DFT results

wurtzite GaN, cadmium substitutional on gallium neighboring a magnesium substitutional on gallium, charge -1, spin 1/2, about Cs symmetry, nucleus: Cd with 4 N at 2.14 to 2.25 Å, part of the defect, 2.25 Å from the atom with the most spin by PBEsol on HSE06 geometries (remark: the isotropic part lacks core polarization) → isotropic hyperfine parameter a(¹¹¹Cd) 172 MHz, b(¹¹¹Cd) [A∥ = a + 2b] -35.3 MHz
hydroxylated (101) face of α-cristobalite SiO2 with 4.9 OH nm⁻² present as single silanols, band of the O-H stretch of weakly hydrogen-bonded OH bonded to Si (the higher in wavenumber of 2 such; one mode per cell) at the reacting site after the step O-SiMe3* + BCl3 → O-BCl2* + SiMe3Cl (earlier: SiMe3(NMe2) binds at O-H and loses NMe2 as HNMe2), in-plane cell area of 1.6 nm² by rev-vdW-DF2 (remark: the product may have lower forms) → average length of the bonds undergoing the stretching vibration 0.972 Å
V_Ga close to the coherent Al0.25Ga0.75N/GaN(0001) heterointerface, Al0.25Ga0.75N strained to GaN, 1.6 Å into Al0.25Ga0.75N off interface 1, where GaN presents its Ga face (0001) to Al0.25Ga0.75N, 4×N coordination by HSE06 (remark: one site in one model; the defect moves or rebonds away from this site; a broken-symmetry spin state; this method missed its lab check) → effective correlation energy U (negative for negative-U behavior), charge state +2 -0.15 eV, effective correlation energy U (negative for negative-U behavior), charge state +1 -0.18 eV
the aqueous cleavage of the Ge-Ge bond of Ge(OH)F2-GeH3 (a cluster model of germanium) by F⁻, 3 further explicit waters, etchant at 1 mol/L, an alternative to the lowest path found, associative path by ωB97M-V/SMD//B3LYP-D4 (remark: this method missed its lab check; the vibrations don't confirm a saddle; ωB97M-V's barriers for Ge and SiGe are far above those from measured etch rates) → largest free energy barrier at 25 °C measured from the reactants or any preceding minimum 140.7 kJ/mol